DFT results

[optB88-vdW//r2SCAN+rVV10] clean Mo(110), reaction hexyne → C6H9* + H* (by C-H scission; hexyne = 3-hexyne), in-plane cell area 1.12 nm² (remark: not checked against measurements): reaction energy to the adsorbed products relative to the separated reactants (annealed surface) = -4.00 eV
[RPBE//rev-vdW-DF2] elementary step CCH2CHC* + * → CCHCHC* + H* on Ru(0001) (remark: not checked against measurements): reaction energy with each species adsorbed separately = -0.29 eV